Calculated properties

Formula & Space group & Case & Method & Calculated largest gap near E$_{F}$ [eV] & Calculated E$_{gap}$ (HOMO-LUMO) [eV] & net μ$_{spin}$ per cell [μ_B] & Largest single-site spin moment (m$_{max}$) [μ_B] \\
\hline
SrLa2S2F4 & I4/mmm & As substituting for S, 1 in 8 & DD-r2SCANH & 2.062 & 2.062 & 1 & 0.610 \\